Computed values

At the HSE06 on r2SCAN+rVV10 geometries level, polar orthorhombic (Pca21) HfO2 with Ca on 3.12% of the cation sites and compensating vacancies on 1.56% of the O sites ((111) film at +2% biaxial strain, one quasi-random Hf31CaO63 cell, uniform polarization reversal with oxygen crossing the cation planes, through Pbcm) (remark: not checked against measurements) shows a ΔEsw (switching barrier) of 194.5 meV per formula unit.
At the r2SCAN+rVV10 level, polar orthorhombic (Pca21) ZrO2 with Ba on 3.12% of the cation sites and compensating vacancies on 1.56% of the O sites ((111) film at -3% biaxial strain, one quasi-random Zr31BaO63 cell, uniform polarization reversal with oxygen crossing the cation planes, through Pbcm) (remark: not checked against measurements) shows a ΔEsw (switching barrier) of 95.1 meV per formula unit, a ΔE between final and initial polarization states, E_final − E_initial, with dopants kept on their original sites of -9.2 meV per formula unit, a Psp (half the switching charge along c) of 59.3 μC cm⁻² and a Ps along the film normal of 35.7 μC cm⁻².
At the LDA level, polar orthorhombic Hf0.5Zr0.5O2 (space group Pca2_1) with 6.25% of the cations replaced by Sc and 6.25% by Ta (stress-free, one quasi-random Hf14Zr14Sc2Ta2O64 cell, lowest unconstrained path found for polarization reversal in 32 formula units) (remark: not checked against measurements) shows a ΔEsw (switching barrier) of 53.1 meV per formula unit.
At the PBEsol level, wurtzite AlN with In on 16.7% of the cation sites ((0001) film at -3% biaxial strain, one quasi-random Al40In8N48 cell, uniform polarization reversal through the layered hexagonal structure) (remark: not checked against measurements) shows a ΔEsw (switching barrier) of 690.0 meV per formula unit, a ΔE between final and initial polarization states, E_final − E_initial, with dopants kept on their original sites of 0.3 meV per formula unit and a Psp (half the switching charge along c) of 144.5 μC cm⁻².
According to r2SCAN, ZrO2:Si (polar orthorhombic, Pca2_1) with Si on 3.12% of cation sites and 3.12% of O sites vacant, the vacancies uncompensated (stress-free, one quasi-random Zr31SiO62 cell, uniform polarization reversal with the polar and spacer layers swapping roles) (remark: not checked against measurements) has a ΔEsw (switching barrier) of 40.2 meV per formula unit, a ΔE between final and initial polarization states, E_final − E_initial, with dopants kept on their original sites of 37.1 meV per formula unit and a Psp (half the switching charge along c) of 45.9 μC cm⁻².
According to HSE06 on r2SCAN+rVV10 geometries, wurtzite Ga0.75Sc0.25N with 12.5% La on the cation sublattice (stress-free, one quasi-random Ga30Sc12La6N48 cell, lowest unconstrained path found for polarization reversal in 48 formula units) (remark: not checked against measurements) has a ΔEsw (switching barrier) of 42.9 meV per formula unit.
According to HSE06 on r2SCAN+rVV10 geometries, wurtzite AlN with 8.33% In on the cation sublattice ((0001) film at -3% biaxial strain, one quasi-random Al44In4N48 cell, uniform polarization reversal through the layered hexagonal structure) (remark: not checked against measurements) has a ΔEsw (switching barrier) of 722.6 meV per formula unit.
According to r2SCAN+rVV10, wurtzite GaN with 16.7% B on the cation sublattice ((0001) film at +1% biaxial strain, one quasi-random Ga40B8N48 cell, lowest unconstrained path found for polarization reversal in 48 formula units) (remark: not checked against measurements) has a ΔEsw (switching barrier) of 103.1 meV per formula unit.
At the r2SCAN+rVV10 level, polar orthorhombic (Pca21) Hf0.5Zr0.5O2 with Sc on 6.25% of the cation sites and compensating vacancies on 1.56% of the O sites ((111) film at -3% biaxial strain, one quasi-random Hf15Zr15Sc2O63 cell, uniform polarization reversal through the tetragonal structure) (remark: not checked against measurements; probably an upper bound) shows a ΔEsw (switching barrier) of 23.5 meV per formula unit.
At the RPA@r2SCAN on r2SCAN+rVV10 geometries level, polar orthorhombic (Pca21) HfO2 ((001) film at -2% biaxial strain, uniform polarization reversal with oxygen crossing the cation planes, through Pbcm) (remark: not checked against measurements) shows a ΔEsw (switching barrier) of 181.8 meV per formula unit.
At the r2SCAN+rVV10 level, wurtzite AlN with 25% In on the cation sublattice, the In atoms filling neighboring basal planes in turn (stress-free, Al36In12N48 cell, uniform polarization reversal through the layered hexagonal structure) (remark: not checked against measurements) shows a ΔEsw (switching barrier) of 387.1 meV per formula unit, a ΔE between final and initial polarization states, E_final − E_initial, with dopants kept on their original sites of 0.3 meV per formula unit and a Psp (half the switching charge along c) of 133.0 μC cm⁻².
At the HSE06 on r2SCAN+rVV10 geometries level, Mg-substituted wurtzite Al0.75Sc0.25N, 12.5% on cation sites, with 4.17% of N sites vacant to compensate (stress-free, one quasi-random Al30Sc12Mg6N46 cell, lowest unconstrained path found for polarization reversal in 48 formula units) (remark: not checked against measurements) shows a ΔEsw (switching barrier) of 36.7 meV per formula unit.